First-principles data

Crystal & Space group & Case & Functional & Remark & Result \\
\hline
Sr₂CsAsCl₂ & No. 187 & - & DFT-PBE & - & average volume per atom 35.3 A^3/atom \\
Ge₃Cl₈ & No. 14 & - & rev-vdW-DF2 & - & lattice parameter a 6.898 angstrom; unit cell dimension b 6.279 angstrom; c 13.23 angstrom; mass density 3.115 g cm⁻³; mean nearest-neighbour distance 2.368 angstrom; β (conventional cell) 111.2 deg \\
Sn₂AlAgK₄ & No. 12 & - & revPBE & - & conduction-band effective mass 0.31 m_e \\
hexagonal NiSe & No. 194 & - & DFT-PBEsol & - & lowest zone-center optical phonon frequency (negative if imaginary) 101.7 cm^-1 \\
In2SeS & - & sheet, +1.2% biaxial strain in its plane & DFT-PBE & doubtful & electron affinity 4.72 eV \\
FeCoPdMn & Pmmm & - & SevenNet-0 (machine-learned potential) & doubtful: it relaxed to a cell whose proportions differ from the given one's by over 8% & average volume per atom 12.2 A^3/atom \\
Pb2BiTaO6 & Amm2 & - & DFT-PBE & - & conduction-band effective mass 0.60 m_e \\
GeSi₂O₆ & No. 21 & +1% uniaxial strain parallel to [001] & DFT (LDA) & - & average volume per atom 14.4 A^3/atom \\